First-principles data

compound  space group  theory  remark  result
tetragonal ordered Ba<sub>0.5</sub>Ca<sub>0.5</sub>TiO<sub>3</sub>  No. 99  PBE  -  lowest optical phonon at the zone centre (negative if imaginary) 123.3 cm⁻¹; mean electronic relative permittivity 5.423; long-wavelength refractive index (mean over directions) 2.329; birefringence (extraordinary less ordinary index) -0.194
Cd3SeTe2  P-3m1  PBEsol  doubtful: it includes the strain energy of another functional's geometry  energy of formation -0.29 eV/atom